Within r²SCAN+rVV10, a tantalum film strained to the in-plane lattice constant of bare ZrN(100) is found to have a biaxial misfit strain relative to the film's own bcc (100) plane (tensile positive) of -1.8 %. Within r²SCAN+rVV10//rev-vdW-DF2, the reaction Mo(PhEt)* + O* → Mo* + cyclo[C(CH2CH3)(O)CHCHCHCHCH]* on Mo(110) (PhEt: ethylbenzene) (remark: this method puts whole depositions too far uphill) is found to have a reaction energy for separately adsorbed reactants and products of 1.91 eV. The reaction Fe* + NbF5(g) → [1 Nb in Fe's place, with 2 F adsorbed]* + FeF3(g) at a top Fe atom (originally bonded to 5 O) on clean (011̄2) facet of α-Fe₂O₃ (A = 1.35 nm² per surface cell) was studied in RPBE//r²SCAN+rVV10 (remark: not checked against measurements), where its energy change of the conversion reaction equals 0.81 eV. Al(iPr-amd)Cl adsorbed on Al-terminated θ-CuAl2(001) (iPr-amd: N,N'-diisopropylacetamidinate) was studied in RPBE//rev-vdW-DF2 (remark: the same calculation in rev-vdW-DF2 missed its lab check), where its formation energy w.r.t. Al(s) + CH₄(g) + NH₃(g) + HCl(g) + H₂(g) equals 6.85 eV. a periodic (110) heterostructure of rutile-structured TiO₂ and ZrO₂ (alternating blocks of 2 and 1 cation planes, no applied stress, P1̄, directions indexed on the ideal rutile cell, taking a ≤ b) was studied in DFT (PBEsol) (remark: the same calculation in PBEsol on the r2SCAN+rVV10 structure missed its lab check; the rutile cell can't hold a distortion that may lower it), where its optical dielectric constant along the a axis equals 5.86, its ε^∞_bb equals 5.80 and its ε∞ along c equals 6.95. Within RPBE//r²SCAN+rVV10, Cl-substituted, OH-terminated amorphous SiO₂ (rearranged, 1.4 OH nm⁻² replaced) (A = 1.45 nm² per surface cell) (remark: one patch of a glass that a learned potential made) is found to have an E_vac(modified) − E_vac(unmodified), each relative to the potential deep in the slab of 0.28 eV. Within r²SCAN+rVV10, the reaction O-InMe2* + H2O → O-InMe(OH)* + CH4 (co-reactant's ligand exchange; following O-H* + InMe3 → O-InMe2* + CH4; the grafted In is bonded to one O and one OH of the surface) on hydroxylated rutile SnO₂(110) with 4.7 on-top OH and 4.7 bridging OH per square nanometre (lateral cell area of 1.29 nm²) (remark: this method missed its lab check on barriers; a lower path may exist; sensitive to the slab's thickness) is found to have a ΔE‡ (from the adsorbed state) of 1.06 eV, a relative energy of the transition state (zero = separated reactants) of 0.30 eV and a reverse barrier height with respect to the products in their adsorbed state of 1.49 eV. Within harmonic transition-state theory on RPBE//rev-vdW-DF2, the surface reaction Mo(OH)* + H* → Mo* + H₂O* on the Si-terminated tetragonal MoSi₂(112) surface (remark: the saddle is only one stage's, and another may be higher; DFT didn't follow the whole path) is found to have a log10 of the forward rate constant in s⁻¹ at 200 °C, per site at unit coverages of -5.3, a log10 of the forward rate constant in s⁻¹ at 300 °C, per site at unit coverages of -2.2, a log10 of the forward rate constant in s⁻¹ at 400 °C, per site at unit coverages of 0.0 and a log10 of the reverse rate coefficient in s⁻¹ per surface site at 300 °C, for unit coverages of the reacting species of 12.7.